Ru4Si3Ge in R3 by HSE06 -> energy of mixing from RuSi and RuGe in the P213 structure 10.70 meV/atom
Ru2SiGe in P21 by HSE06 -> energy of mixing from RuSi and RuGe in the P213 structure 13.90 meV/atom